DFT results

According to DFT-PBE, PtRuGeSi (001) [P2<sub>1</sub>] (slab thickness = 9.9 Å) has a work function of 4.38 eV.
According to DFT-PBEsol, B<sub>i</sub> (q = 0) in VTa<sub>2</sub>B<sub>6</sub> [R-3m] (36 atoms per supercell) has a density of states within about 0.4 eV of the Fermi level of 0.382 states/eV per atom.
At the HSE06@PBE level, Cd<sub>2</sub>ZnSe<sub>2</sub>Te (11-20) [P3m1] (slab thickness = 8.8 Å) shows a calculated band gap of 2.16 eV.
According to DFT-PBEsol, a two-dimensional structure of Cr<sub>2</sub>O<sub>2</sub>BrCl has a mean distance to the nearest neighbour of 2.102 Å, a height between the outermost atoms of 5.373 Å, a lattice constant a of 4.994 Å, a lattice constant b of 4.994 Å, a mean distance from Br to its 2 nearest neighbours of 2.452 Å and a mean distance from Cl to its 2 nearest neighbours of 2.304 Å.
According to optB88-vdW, a two-dimensional structure of Sb<sub>2</sub>OS<sub>2</sub> [C2/m] (layer count 2) (remark: doubtful) has a hole mass (harmonic mean over directions) of 1.336 m_e.
According to DFT-PBEsol, Fe substituting for In in InN [F-43m] (1 in 16) has a lattice constant a of 4.958 Å, a mean distance from the doped site to its 4 nearest neighbours of 1.969 Å and a change in volume per atom of -1.869 %.
At the MACE-MPA-0 (machine-learned potential) level, V<sub>Ir</sub> (q = 0) in rutile-type IrO<sub>2</sub> (24-site supercell, μ_O at the O-rich limit) shows a formation energy of -0.01 eV.
According to r2SCAN+rVV10, a neutral Sb vacancy (site 1 of 2) in SbNiO3 [R3] (40-atom cell) (remark: doubtful) has a net spin moment of the cell of 0.098 μB and a largest spin moment on one atom of 1.633 μB.
According to DFT-PBEsol, the (110) surface of HfTiN2 [P4/mmm] (8.8 Å film) has a mean distance to the nearest neighbour of 2.108 Å, a distance between the film's outermost nuclei of 6.718 Å and a shortest distance between two atoms of 2.007 Å.
At the DFT-PBEsol level, Bi<sub>2</sub>O<sub>2</sub>S [I4/mmm] shows a calculated band gap of 0.77 eV.
According to DFT (LDA), CuAl<sub>2</sub> (11-20) [P-3m1] (slab thickness = 7.1 Å) (remark: doubtful) has a density of states within about 0.2 eV of the Fermi level of 0.499 states/eV per atom.
According to DFT-r2SCAN, Au<sub>2</sub>O<sub>3</sub> (010) [Fdd2] (slab thickness = 9.6 Å) has a mean distance to the nearest neighbour of 1.976 Å, a distance between the film's outermost nuclei of 8.436 Å and a shortest distance between two atoms of 1.948 Å.